Computed values

1. cubic MoRuV₂ (space group Fm-3m), neutral Mo vacancy defect, 32 atoms per supercell, pure elements as reference: DFT (LDA) (remark: doubtful: it includes the strain energy of another functional's geometry) energy of formation 2.75 eV
2. tetragonal Cl₄K₂Pd (space group P4/mmm), neutral Cl vacancy defect, 28 atoms per supercell, pure elements as reference: optB86b-vdW (remark: doubtful: it includes the strain energy of another functional's geometry) energy of formation 2.74 eV